Simulation summary

Formula; Space group; System; Theory; Remark; Result
Al3 Ni5; Cmmm, no. 65; averaged over crystallographic orientations, no grain boundaries, Fuchs-Sondheimer p = 0, b > a; r2SCAN + a Boltzmann size-effect model; "not checked against measurements; its bulk resistivity comes from a calculation that missed its lab check"; "square-wire resistivity at 295 K (5 nm wide) 40.6 μΩ cm; square-wire resistivity at 295 K (10 nm wide) 26.9 μΩ cm; square-wire resistivity at 295 K (20 nm wide) 19.9 μΩ cm; square-wire resistivity at 295 K (50 nm wide) 15.8 μΩ cm"
Ag2 Si2 Sr1; I4/mmm, no. 139; J ⟂ [010] within the (101) surface plane, single crystal, Fuchs-Sondheimer-type diffuse surfaces with p = 0; r2SCAN + a Boltzmann size-effect model; "not checked against measurements; its bulk resistivity comes from a calculation that missed its lab check"; "square-wire resistivity at 295 K (5 nm wide) 30.4 μΩ cm; square-wire resistivity at 295 K (10 nm wide) 19.4 μΩ cm; square-wire resistivity at 295 K (20 nm wide) 13.7 μΩ cm"
Os; P63/mmc; averaged over orientations, single crystal with fully diffuse surfaces; r2SCAN+SOC + a Boltzmann size-effect model; not checked against measurements; "square-wire resistivity at 295 K (5 nm wide) 20.6 μΩ cm; square-wire resistivity at 295 K (10 nm wide) 14.3 μΩ cm; square-wire resistivity at 295 K (20 nm wide) 11.2 μΩ cm; square-wire resistivity at 295 K (50 nm wide) 9.47 μΩ cm"
Ag2 Ge2 Sr1; I4/mmm, no. 139; single-crystalline, (001) top surface, I ∥ [100], specularity parameter p = 0 at all surfaces; r2SCAN + a Boltzmann size-effect model; "not checked against measurements; its bulk resistivity comes from a calculation that missed its lab check"; "square-wire resistivity at 295 K (5 nm wide) 54.5 μΩ cm; square-wire resistivity at 295 K (10 nm wide) 34.7 μΩ cm; square-wire resistivity at 295 K (20 nm wide) 24.7 μΩ cm"